DFT results

r²SCAN with semicore states gives a Ga atom (bonded to 4 O at 1.82 to 1.87 Å) in amorphous InGaZnO4 (defect-free, quenched sample 8) (remark: such values missed their lab check; a learned potential made the glass) a ⁷¹Ga C_Q of 14.7 MHz.